At the DFT-PBE level, a trigonal Cd2PI(11-20) slab (space group P3m1, No. 156) (thickness t = 4.3 Å) shows an electron affinity χ of 3.18 eV.